Simulation summary

Crystal; System; Theory; Remark; Result
wet-etch step in which aqueous HF2⁻ breaks the Si-Ge bond of the SiGe cluster model SiH2(GeH3)-GeH3; 6 further explicit waters, etchant at 1 mol/L, associative path; PBE0-D3(BJ)/SMD//B3LYP-D4; "this method missed its lab check; rough, as its top isn't a saddle; ωB97M-V's barriers for Ge and SiGe are far above those from measured etch rates"; "Gibbs energy barrier at 25 °C (largest rise from the reactants or any minimum reached first) 93.5 kJ/mol; log10 of the Eyring rate per bond in s⁻¹ (25 °C, 1 mol/L of etchant) -3.6"
the aqueous cleavage of the Ga-N bond of Ga(OH)2(H2O)-NHGa(OH)2(H2O) (a cluster model of GaN) by H2SO4; 3 further explicit waters, etchant at 1 mol/L, its parts already together, a path on which the metal first binds the new group; LC-ωPBE-D3(BJ)/SMD//B3LYP-D4; "this method missed its lab check; the metal has fewer neighbors than in many solids, so may react far more easily than its film; the metal may hold too few waters; ωB97M-V's barriers on metals are below measured ones; forms with a further bridge, which can be much lower, were left out"; "Gibbs energy barrier at 25 °C (largest rise from the reactants or any minimum reached first) 76.6 kJ/mol; log10 of the Eyring rate per bond in s⁻¹ (25 °C, 1 mol/L of preassociated etchant) -0.6"
Ti(OH)3–OTi(OH)3 + H3O⁺(aq) (Ti–O acid hydrolysis, TiO2 cluster model); 3 further explicit waters, etchant at 1 mol/L, hydrolysis; PBE0-D3(BJ)/SMD//B3LYP-D4; "this method missed its lab check; the metal has fewer neighbors than in many solids, so may react far more easily than its film; the metal may hold too few waters; ωB97M-V's barriers on metals are below measured ones; forms with a further bridge, which can be much lower, were left out"; "Gibbs energy barrier at 25 °C (largest rise from the reactants or any minimum reached first) 52.7 kJ/mol; log10 of the Eyring rate per bond in s⁻¹ (25 °C, 1 mol/L of etchant) 3.6"
reaction Si(OH)3-SiH(SiH3)2 + H2O (Si-Si cleavage, aqueous, Si cluster model); 3 further explicit waters, in pure water, associative path; PBE0-D3(BJ)/SMD//B3LYP-D4; this method missed its lab check; "Gibbs energy barrier at 25 °C (largest rise from the reactants or any minimum reached first) 79.7 kJ/mol; log10 of the Eyring rate per bond in s⁻¹ (25 °C, in pure water) -1.2"
aqueous cleavage of the Si-O bond of Si(OH)2-O in the ring Si(OH)2O(SiH2O) (a cluster model of strained SiO2) by F⁻ with NH4⁺; 3 further explicit waters, etchant at 1 mol/L, its parts already together, associative path; LC-ωPBE-D3(BJ)/SMD//B3LYP-D4; this method missed its lab check; "Gibbs energy barrier at 25 °C (largest rise from the reactants or any minimum reached first) 24.9 kJ/mol; log10 of the Eyring rate per bond in s⁻¹ (25 °C, 1 mol/L of preassociated etchant) 8.4"
aqueous cleavage of the Ge-F bond of Ge(OH)3-F by F⁻; 3 further explicit waters, etchant at 1 mol/L, associative path; ωB97M-V/C-PCM//B3LYP-D4; this method missed its lab check; "Gibbs energy barrier at 25 °C (largest rise from the reactants or any minimum reached first) 33.9 kJ/mol; log10 of the Eyring rate per bond in s⁻¹ (25 °C, 1 mol/L of etchant) 6.9"
HF2⁻-induced splitting of the Si–Si linkage in Si(SiH3)2F-SiH3 (a molecular model of silicon) in water with NH4⁺ present; 3 further explicit waters, etchant at 1 mol/L, its parts already together, associative path; r²SCAN-D4/SMD//B3LYP-D4; this method missed its lab check; "Gibbs energy barrier at 25 °C (largest rise from the reactants or any minimum reached first) 82.2 kJ/mol; log10 of the Eyring rate per bond in s⁻¹ (25 °C, 1 mol/L of preassociated etchant) -1.6"
Si–N bond-breaking reaction of the SiCN model cluster Si(CH3)(NH2)2-NHSiH3 with HF and HCl in water; 3 further explicit waters, etchant at 1 mol/L, its parts already together, associative path; ωB97M-V/SMD//B3LYP-D4; "this method missed its lab check; probably overstates the barrier, as another protonated group would leave first; ωB97M-V's Si-N barriers are far below those from measured etch rates"; "Gibbs energy barrier at 25 °C (largest rise from the reactants or any minimum reached first) 57.9 kJ/mol; log10 of the Eyring rate per bond in s⁻¹ (25 °C, 1 mol/L of preassociated etchant) 2.6"
oxidative attack of H2O2 on the Cd–Se bond of the Cd(OH)(H2O)2–SeH cluster model of CdSe in water; 3 further explicit waters, etchant at 1 mol/L, an alternative to the lowest path found, multistep oxidation; PBE0-D3(BJ)/SMD//B3LYP-D4; "this method missed its lab check; the vibrations don't confirm a saddle; the metal has fewer neighbors than in many solids, so may react far more easily than its film; the metal may hold too few waters; ωB97M-V's barriers on metals are below measured ones"; Gibbs energy barrier at 25 °C (largest rise from the reactants or any minimum reached first) 102.3 kJ/mol
SiF3-N(SiH3)2 + H2O reaction in aqueous solution (Si–N cleavage, silicon nitride cluster model); 6 further explicit waters, in pure water, associative path; ωB97M-V/C-PCM//B3LYP-D4; "this method missed its lab check; the vibrations don't confirm a saddle; ωB97M-V's Si-N barriers are far below those from measured etch rates"; "Gibbs energy barrier at 25 °C (largest rise from the reactants or any minimum reached first) 36.3 kJ/mol; log10 of the Eyring rate per bond in s⁻¹ (25 °C, in pure water) 6.4"
aqueous cleavage of the Si-Ge bond of SiH2-Ge on an edge of a ten-atom cage cut from silicon and capped with H, as on a (100) face, with Si elsewhere (a cluster model of SiGe) by OH⁻; 3 further explicit waters, etchant at 1 mol/L, direct path with no adduct; LC-ωPBE-D3(BJ)/SMD//B3LYP-D4; "this method missed its lab check; ωB97M-V's barriers for Ge and SiGe are far above those from measured etch rates"; "Gibbs energy barrier at 25 °C (largest rise from the reactants or any minimum reached first) 59.3 kJ/mol; log10 of the Eyring rate per bond in s⁻¹ (25 °C, 1 mol/L of etchant) 2.4"
Si nitride Si-N bond cleavage by HF2⁻ (Si(NH2)3-NH2 cluster, aqueous phase); 6 further explicit waters, etchant at 1 mol/L, associative path; PBE0-D3(BJ)/SMD//B3LYP-D4; "this method missed its lab check; ωB97M-V's Si-N barriers are far below those from measured etch rates"; "Gibbs energy barrier at 25 °C (largest rise from the reactants or any minimum reached first) 27.4 kJ/mol; log10 of the Eyring rate per bond in s⁻¹ (25 °C, 1 mol/L of etchant) 8.0"